[Stillinger-Weber (force field)] ordered ZnSe0.5Te0.5 (space group P3m1, trigonal), at 2 GPa: mean atomic volume = 25 Å³ per atom
[PET-OMAD-S (machine-learned potential)] Ta5Nb (space group Pmm2): mean atomic volume = 18 Å³ per atom
[r²SCAN] Ga-II (space group I-43d, cubic), +0.8% uniaxial strain along [111]: unit-cell parameter a = 5.982 angstrom, ρ = 6.489 g/cm^3, avg. NN distance r_NN = 2.789 angstrom, shortest bond length from Ga to its first coordination sphere = 2.789 angstrom, maximum first-shell bond length around gallium = 2.807 angstrom, avg. transverse strain ε_T = -0.319 % [experimental value: unstrained Ga (Cmce): density 5.9 g/cm³ (298 K, rounded value)]
[HSE06] ZrPtSe4, ultrathin sheet: calculated VBM–CBM gap = 0.7 eV
[optB88-vdW] pyrite-type TiO2, at 8 GPa: calculated VBM–CBM gap = 1.5 eV [experimental value: TiO2 (anatase, I41/amd) at ambient pressure: band gap 3.25 eV]
[LDA] SrRuO3 (space group I4/mcm, tetragonal): density of electronic states g(E) within roughly 0.2 eV on either side of the Fermi level = 0.806 states/eV per atom, spin polarisation of the electronic states near the Fermi level = -11.42 %, maximum spin magnetic moment on a single atom = 0.593 μ_B [experimental value: SrRuO3 (perovskite, Pnma): ordered moment 1.4 μB (for Ru, neutron diffraction)]
[PBE+D3(BJ)] Ga3Al4As7 (space group R3m, rhombohedral), R3m order with 29% unlike pairs: directionally averaged hole effective mass (harmonic mean) = 0.144 m₀
[PET-MAD-S 1.6 (machine-learned potential)] Ba3Si6N2O12 (space group P-3, trigonal), -1% uniaxial strain along [1-100]: strain energy E_s = 0.559 meV atom⁻¹, σ (uniaxial, tension positive) = -1.298 GPa
[PBE+SOC] LuCu2Si2 (space group I4/mmm, tetragonal): density of electronic states g(E) within roughly 0.2 eV on either side of the Fermi level = 0.199 states/eV per atom
[PBE+D3(BJ)] NbW3S8 (space group P-6m2, hexagonal), -2% uniaxial strain along [0001]: avg. transverse strain ε_T = 0.082 %
[GFN1-xTB (tight binding)] B6N5P (space group R32, rhombohedral): CBM effective mass = 1.45 m₀
[PBE+D3(BJ)] InBSb2 (space group P3m1, trigonal), +1.6% biaxial strain in the (11-20) plane, other dimensions held: density of electronic states g(E) within roughly 0.2 eV on either side of the Fermi level = 0.258 states/eV per atom, Fermi-surface average of v_F = 4.674 10⁵ m/s
[LDA] Mg2Ni3Ga (space group R-3m, rhombohedral), +4.5% uniaxial strain along [1-100]: mean atomic volume = 13 Å³ per atom
[PET-OMat-S+D3(BJ) (machine-learned potential)] Mg4SSe2Te (space group Pm, monoclinic): Hill-averaged shear modulus G_H = 14.66 GPa, polycrystalline Young's modulus (Hill) = 39.85 GPa
[PBEsol] Pt3PdSi4 (space group Pm, monoclinic), +2.4% biaxial strain in the (100) plane: density of electronic states g(E) within roughly 0.2 eV on either side of the Fermi level = 0.258 states/eV per atom, strain energy E_s = 15.45 meV atom⁻¹, mean in-plane stress σ_∥ (positive = tensile) = 6.659 GPa
[LDA] TiTa2NbN4 (space group R3m, rhombohedral), at 8 GPa: density of electronic states g(E) within roughly 0.2 eV on either side of the Fermi level = 0.423 states/eV per atom